Simulation summary

Calculations on the reaction O-SiMe3* + N2O → O-SiMe2(OMe)* + N2 (oxidant's insertion; following O-H* + SiMe3(NMe2) → O-SiMe3* + HNMe2; the grafted Si is bonded to one O of the surface) on α-cristobalite SiO2(101) with 4.9 single Si-OH groups per nm² (cell cross-section 1.63 nm² parallel to the surface) with rev-vdW-DF2//r2SCAN+rVV10 (remark: not checked against measurements) yield an activation energy with respect to the adsorbed reactant of 2.48 eV, a ΔE‡ measured from the infinitely separated reactants of 2.25 eV, an Ea,rev (from adsorbed products) of 5.26 eV and an overall kinetic barrier for reaction and desorption (largest cumulative climb between any state and a later one) of 2.48 eV.

With r2SCAN+rVV10, we obtain for the etch step (*Si)3Si• + CH3Cl(g) → (*Si)3SiCl + CH3(g) (the dangling bond taking Cl from CH3Cl) on Si(111) with one F on each top Si atom (simulation cell with a 1.15 nm² cross-section parallel to the surface) (remark: this method missed its lab check on barriers; semilocal DFT tends to lower or remove radicals' barriers) a reaction barrier with respect to the adsorbed reactant of 0.22 eV, a relative energy of the transition state, with the separated reactants as zero of -0.11 eV, a reverse activation barrier relative to the adsorbed products of 0.53 eV and an overall barrier height with desorption, max(Ej − Ei) for state j after state i of 0.22 eV.